Calculated properties

At the HISS level, an O vacancy with added H and F near the interface of amorphous Al2O3 on β-Ga2O3(-201) (at a depth of 1.1 Å inside the β-Ga₂O₃, measured from interface 1) (remark: one site in one model; its depth differs with its charge; not checked against measurements) shows a passivation reaction energy (negative if exothermic) exchanging atoms with H2 molecules and F2 molecules (Fermi level at mid-gap of β-Ga2O3) of -5.77 eV and a passivation reaction energy (negative if exothermic) from HF (Fermi level at mid-gap of β-Ga2O3) of -2.73 eV.